According to HSE06 ΔSCF on r2SCAN+rVV10 geometries, a surface Zr atom (bonded to 6 O; 1.3 Å below the adsorbate-free surface's top heavy atom) beside intact adsorbed GaMe3 on hydroxylated m-ZrO2(-111) at a bridging OH coverage of 4.5 nm⁻² (coverage 0.75 per nm²) (remark: its lab check passed, but had no case like this; its calibration, in a metal, may not carry over; a bond of the surface opens; less sure, as electrons probably drifted into a level that the hole pulls down; less sure for a transition metal in a compound) has a core-level Zr 3d5/2 binding energy (from the vacuum level of the adsorbate-free surface, calibrated to one measured line) of 186.54 eV.
According to r2SCAN+rVV10, the reaction Si-O + HCl → Si-Cl + H-O of one molecule with one Si-O bond in low-density a-SiO2 (at one 1.62 Å bond picked for a low transition state, with the attacked Si bonded to 4 O, and the leaving O to 2 Si at an angle of 129° to the bond, before the molecule comes) (remark: the glass is a bond-switching model) has a Bader charge of the attacked Si of 3.26 e and a Bader charge of the leaving O of -1.63 e.
According to HSE06 hybrid DFT, nitrogen substituting for oxygen together with added hydrogen near the amorphous SiO2/amorphous InGaZnO4 interface (1.3 Å into the amorphous InGaZnO4 from interface 1) (remark: one site in one model; includes a wider rearrangement of the stack; an unsure charge correction; the passivant doesn't stay bonded at the defect; not checked against measurements) has a passivation reaction energy (negative if exothermic) exchanging atoms with H2 molecules (Fermi level at mid-gap of amorphous InGaZnO4) of -2.14 eV.
According to r2SCAN meta-GGA, an O atom (bonded to 3 Ga; 2.79 Å from the defect) at interstitial H (charge -1; as a hydroxyl; nearest metals Zn at 2.2 Å, Ga at 2.6 Å, Ga at 2.7 Å, Ga at 2.8 Å and Ga at 2.9 Å) in amorphous Ga-Zn oxide (Ga:Zn = 5:1) (remark: such values missed their lab check; a learned potential made the glass; metals trap two of the electrons; includes a lasting rearrangement of the glass) has a quadrupole coupling C_Q of ¹⁷O of 4.68 MHz and a field-gradient asymmetry η of 0.27.
At the RPBE on r2SCAN geometries level, beryllium hopping between interstitial positions in hafnium mononitride in Fm-3m, no. 225 (remark: not checked against measurements) shows a migration barrier (in all three dimensions) of 1.82 eV, a solution energy at the highest saddle (against bulk Be) of 6.43 eV, an energy of the true interstitial above the lowest form, where it takes a host atom's site of 0.53 eV and a migration barrier as a true interstitial, never resting on a host atom's site of 1.29 eV.
According to r2SCAN molecular dynamics, one impact of a neutral 25 eV Ne atom on Si(100)-(2×1), with one Br on each dimer atom (incident along the normal, aimed at a point 0.1 Å from the highest Si atom, on a line that passes 0.77 Å from Br 2.1 Å above the top and 0.10 Å from Si at the top, slab at 0 K, depths below the host's highest atom, negative above it) (remark: one trajectory, not a mean) has a distance from the projectile to its nearest atom (at 0.8 fs) of 3.37 Å, a distance from the projectile to its nearest atom (at 5 fs) of 2.74 Å, a distance from the projectile to its nearest atom (at 9.3 fs) of 2.13 Å, a distance from the projectile to its nearest atom (at 13.8 fs) of 1.58 Å, a distance from the projectile to its nearest atom (at 17.3 fs) of 1.40 Å and a distance from the projectile to its nearest atom (at 21.1 fs) of 1.59 Å.
According to HSE06 ΔSCF on r2SCAN+rVV10 geometries, a Cl atom (bonded to 2 F, and to O of the surface) of intact adsorbed ClF3 on hydroxylated wurtzite ZnO(0001), with 5.6 bridging OH per nm² (coverage 0.92 per nm²) (remark: its lab check passed, but had no case like this; the slab has an unscreened polarization field; partly dissociated, with a bond stretched by over 18%; the slab's own field lowers the top's lines by roughly 0.2 eV against the substrate's; at best metastable, as a reacted form is lower; a bond of the surface opens; less sure, as electrons probably drifted into a level that the hole pulls down) has a core-level Cl 2p3/2 binding energy (from the vacuum level of the adsorbate-free surface, calibrated to one measured line) of 207.24 eV.
At the PBEsol on HSE06 geometries level, a vanadium-for-silicon substitution next to a phosphorus-for-silicon substitution in 4H-silicon carbide (4H polytype, charge 0, spin 1, on the quasi-cubic site of Si and the quasi-cubic site of Si, about C1 symmetry, nucleus: P with 4 C at 1.76 to 1.83 Å, part of the defect, 3.11 Å from the atom with the most spin) (remark: the isotropic part lacks core polarization; in a test radical the isotropic part was over 25% off the all-electron value) shows an isotropic ³¹P hyperfine coupling a of 88.0 MHz and an axial ³¹P hyperfine coupling b (A∥ = a + 2b) of 2.41 MHz.
According to r2SCAN meta-GGA, an H atom (neighbours Ga at 1.59 Å (which has 3 O), Ga at 2.03 Å (4 O); nearest O at 2.39 and 2.66 Å) at an O vacancy holding one H (charge +1; as H on metal; the missing O was bonded to 3 Ga; nearest metals Ga at 1.9 Å, Ga at 1.9 Å, Ga at 2.6 Å, In at 3.2 Å and Ga at 3.3 Å) in amorphous In-Ga mixed oxide with a molar In-to-Ga ratio of 1:2 (remark: such values missed their lab check, which had only other elements; a learned potential made the glass) has a quadrupole coupling C_Q of ²H of 0.081 MHz and a field-gradient asymmetry η of 0.11.
According to r2SCAN+rVV10, a lone Co adatom on the Mn-alloyed Al(111) surface, with Mn in 25% of top-layer sites (remark: this method missed its lab check on metal adatoms; the adatom is metastable, as it's lower once it enters or rearranges the surface; the adatom is partly embedded, or the surface buckles under it; functionals disagree on its spin; the added element's arrangement is assumed) has an adsorption energy from the free atom (negative if bound) of -3.405 eV.
According to r2SCAN+rVV10, the reaction Nb-O + HBr → Nb-Br + H-O of one molecule with one Nb-O bond in amorphous Nb2O5 (at one 1.91 Å bond picked as typical, with the attacked Nb bonded to 5 O, and the leaving O to 2 Nb at an angle of 151° to the bond, in the product) (remark: a learned potential made the glass; other bonds change too; the molecule splits at another bond first; the attacked bond doesn't fully break) has a distance from the attacked Nb to the leaving O of 2.19 Å, a distance from the attacked Nb to the molecule's Br of 2.39 Å, a distance from the molecule's Br to the transferred H of 3.04 Å and a distance from the leaving O to the transferred H of 0.98 Å.
At the DD-PBE0 on HSE06 geometries level, Y on Hf's site next to a vacancy of O in HfO2 in Pca21 (charge 0, spin 1/2, on the O site with 3 Hf at a mean 2.10 Å, about C1 symmetry, nucleus: Hf with 6 O at 2.02 to 2.22 Å, 3.57 Å from the atom with the most spin) (remark: the electron may be partly the host's own) shows a net spin on the atom (in its Voronoi cell) of 0.164 electrons.